Task: estimate the DFT-PBEsol result for trigonal Mo₁₀Si₆C (#162).
Answer: mean atomic volume 13.6 Å³ per atom

Task: estimate the DFT-PBEsol result for orthorhombic InZr₂ (#63).
Answer: mean atomic volume 21.7 Å³ per atom

Q: What does DFT-PBEsol give for hexagonal LaCmBr₃Cl₃ (#174) (uniaxial strain ε = +3% along [112̄0])?
A: The mean atomic volume is 27.3 Å³ per atom.

Q: What does r2SCAN+D3(BJ) give for monoclinic Bi₄Se₇S (#8) (uniaxial strain ε = -0.8% along [010])?
A: The mean atomic volume is 27.3 Å³ per atom.

Q: What does rVV10 give for tetragonal CuNi₄Pt₃ (#139)?
A: The mean atomic volume is 13.3 Å³ per atom.

Q: What does DFT-r2SCAN give for monoclinic NbAg₂CuS₃Te (#8) (Cm-type order, 50% pairs of dissimilar atoms)?
A: The mean atomic volume is 26.1 Å³ per atom.

Task: estimate the DFT-r2SCAN result for SnHg3Se4 (I-42m) (+1% uniaxial strain along [100]).
Answer: mean atomic volume 31.7 Å³ per atom

Task: estimate the DFT-HSE06 result for Mg2HgCdSe4 (P31m).
Answer: mean atomic volume 27.8 Å³ per atom

Q: What does DFT-PBEsol give for rhombohedral Ga₃Al₅N₄As₄ (#160)?
A: The mean atomic volume is 16.1 Å³ per atom.

Task: estimate the PET-MAD-S 1.6 (machine-learned potential) result for monoclinic Zr₃HfSi₈ (#8) (Imm2-ordered).
Answer: mean atomic volume 16.6 Å³ per atom

Q: What does PET-OMat-S (machine-learned potential) give for tetragonal AlPd₆Ta (#123)?
A: The mean atomic volume is 15.2 Å³ per atom.

Task: estimate the DFT-r2SCAN result for Pb2Hf2ZrO8 (C2/m).
Answer: mean atomic volume 15.8 Å³ per atom